Calculated properties

* reaction Rh(cod)(Cp)* + O* → Rh(cyclo[CCHCHCHCH])(cod)* + OH* on Rh(100), cod: 1,5-cyclooctadiene: r²SCAN+rVV10//rev-vdW-DF2 (remark: the same calculation in rev-vdW-DF2 missed its lab check) reaction barrier referenced to the separately adsorbed reactants 0.87 eV
* reaction Ru(PhEt)(chd)* + O* → Ru(PhEt)* + cyclo[CH(O)CH2CH2CHCHCH]* on Ru(10-11), PhEt: ethylbenzene, chd: 1,3-cyclohexadiene: optB88-vdW//rev-vdW-DF2 (remark: the same calculation in rev-vdW-DF2 missed its lab check; an adsorbed state has a lower form, perhaps behind a barrier; a lower path, on which other bonds change too, may exist; the path's real top is probably higher; only an estimate, as no saddle converged) reaction barrier referenced to the separately adsorbed reactants 4.52 eV
* the reaction NH3* + Cl* → NH2* + HCl* on Al-terminated Ni2Al3(10-11): rev-vdW-DF2 (remark: this method missed its lab check; a lower minimum lies just before the saddle) reaction barrier referenced to the separately adsorbed reactants 1.60 eV
* the reaction CCH2CHCC* + O* → CCHCHCC* + OH* on Ir(100): rev-vdW-DF2 (remark: this method missed its lab check) reaction barrier referenced to the separately adsorbed reactants 1.28 eV